DFT results

## gas-phase ligand exchange via proton transfer PtF6 + CH3C(O)OH → Pt(CH3C(O)O)F5 + HF
ωB97X-D3(BJ) results
activation entropy at 298 K and 1 bar (from separated reactants, triplet path): -123.0 J/(mol K)
zero-point contribution to the activation enthalpy (from separated reactants, triplet path): -8.9 kJ/mol

## crystalline PbF2 (Fm-3m), etch reaction PbF2(s) + NH3(g) → PbF2(NH3)(g)
r²SCAN+rVV10 results
overall reaction energy per atom removed: 1.59 eV

## AlN(10-10) surface with each top-layer Al capped by one OH and each top-layer N by one H, band of the bend of OH bonded to Al (mixed with the Al-O stretch of OH bonded to Al; one mode per cell) at the reacting site after the step O-H* + Hf(NMe2)4 → O-Hf(NMe2)3* + HNMe2, 0.9 nm² cell
r²SCAN+rVV10 results
remark: not checked against measurements; noisy force constants; the product may have lower forms
infrared intensity (per cell, field normal to the surface): 20 km/mol

## HF2⁻/NH4⁺ etching of the Si-H bond of the SiH2(GeH3)-H cluster (model for SiGe) in water, 3 further explicit waters, etchant at 1 mol/L, its parts already together, associative path
ωB97M-V/SMD//B3LYP-D4 results
remark: this method missed its lab check
electronic energy of the reactant complex relative to the separated reactants: -21.3 kJ/mol
electronic energy of the first transition state relative to the separated reactants (Si-F forms and 2 H transfers): 23.5 kJ/mol
electronic energy of the intermediate relative to the separated reactants (adduct): 9.2 kJ/mol
electronic energy of the second transition state relative to the separated reactants (Si-H breaks and H transfer): 28.1 kJ/mol
electronic energy of the product complex relative to the separated reactants: -90.0 kJ/mol

## hydroxylated α-Al2O3(0001), with 15.3 bridging OH per nm², reaction O-H* + O-Zn(OH)* → (O)2Zn* + H2O (condensation; following O-H* + ZnMe2 → O-ZnMe* + CH4 and then O-ZnMe* + H2O → O-Zn(OH)* + CH4; the grafted Zn is bonded to one O and two OH of the surface), 1.37 nm² cell
transition-state theory on rev-vdW-DF2//r²SCAN+rVV10 results
remark: not checked against measurements; the products lie above the transition state
log10 of the rate constant of crossing the barrier in s⁻¹ (100 °C): -0.3
log10 of the rate constant of crossing the barrier in s⁻¹ (200 °C): 2.2
log10 of the rate constant of crossing the barrier in s⁻¹ (300 °C): 3.8
log10 of the rate constant of crossing the barrier in s⁻¹ (400 °C): 5.0

## reaction Hf(CH3O)(MeCp)2* → Hf(MeCp)2* + CH3O* on Si-terminated HfSi(210) (axes b < c < a)
harmonic transition-state theory on optB88-vdW//rev-vdW-DF2 results
remark: the same calculation in rev-vdW-DF2 missed its lab check on barriers
log10 of the forward rate constant in s⁻¹ (200 °C): 0.0
log10 of the forward rate constant in s⁻¹ (300 °C): 2.3
log10 of the forward rate constant in s⁻¹ (400 °C): 4.0
log10 of the backward rate constant in s⁻¹ (300 °C, per site at unit coverages): 9.1

## amorphous InGaZnO4 with a surface OH density of 6.9 nm⁻², band of the Si-H stretch of SiH2 bonded to N and O (the higher in wavenumber of 2 such; one mode per cell) at the reacting site before the step O-SiH2(NEt2)* + H2O → O-SiH2(OH)* + HNEt2 (earlier: SiH2(NEt2)2 binds at O-H and loses NEt2 as HNEt2), 1.2 nm² cell
r²SCAN+rVV10 results
remark: such values missed their lab check in r2SCAN+rVV10; one small patch, and a learned potential made the glass
harmonic wavenumber: 2195 cm-1
anharmonic wavenumber (Morse estimate): 2117 cm-1
harmonic wavenumber with D in place of H: 1579 cm-1

## acac loss from adsorbed IrO(acac), giving IrO* + acac*, on Ir(100), acac: acetylacetonate
harmonic transition-state theory on RPBE//rev-vdW-DF2 results
remark: the barrier may be too low, as DFT didn't follow the whole path
log10 of the forward rate constant in s⁻¹ (200 °C): 3.2
log10 of the forward rate constant in s⁻¹ (300 °C): 5.0
log10 of the forward rate constant in s⁻¹ (400 °C): 6.3
log10 of the backward rate constant in s⁻¹ (300 °C, per site at unit coverages): -7.9